Simulation summary

r2SCAN meta-GGA predicts that the (110) face of chalcopyrite CuAlSe$_{2}$ (CuAlSe$_{2}$-terminated, with CuAlSe$_{2}$ beneath, from the bulk band edges) has an electron affinity χ of 3.82 eV.
r2SCAN meta-GGA gives Ag in dilute solid solution in ordered NiGe$_{0.5}$Si$_{0.5}$ (P2$_{1}$/m) (remark: it replaces Ge; with a chemical potential of 0.0 eV for the replaced atom) a solution enthalpy referenced to the pure solute element of 1.18 eV.
CCSD(T) embedded in RPA+ predicts that Cs vacancy migration in CsCl-type CsBr (singly negative) (remark: not checked against measurements) has a single-hop diffusion barrier at the shortest hop distance of 4.33 Å of 0.39 eV.
HSE06 hybrid DFT gives La on Zr's site next to Mg on Hf's site in HfZrO4 (Pc) (an ordered alloy) (remark: the host may rearrange around La_Zr–Mg_Hf(+2); the host may rearrange around La_Zr(+1); the host may rearrange around Mg_Hf(+1); a lower state of Mg_Hf(+1) may be missing) an E$_{b}$ ((La$_\text{Zr}$-Mg$_\text{Hf}$)$^{2+}$ from La$_\text{Zr}^{+}$ + Mg$_\text{Hf}^{+}$, > 0 is attractive) of 1.17 eV.